Computed values

[HSE06+D3] PtBr₄ (Fdd2): formation energy per atom = -0.14 eV atom⁻¹ [experiment: PtBr4 (Pbca): formation enthalpy -156.5 kJ/mol (298 K)]